Computed values

Calculations on ordered Cd0.6Zn0.2Hg0.2Se0.2Te0.8 (space group C222, orthorhombic) with r2SCAN yield an average distance between Zn and its 4 nearest neighbours of 2.660 Å.

Calculations on Zn2CdS3 (space group Cmc21, orthorhombic) with PBE yield an average distance between Zn and its 4 nearest neighbours of 2.362 Å.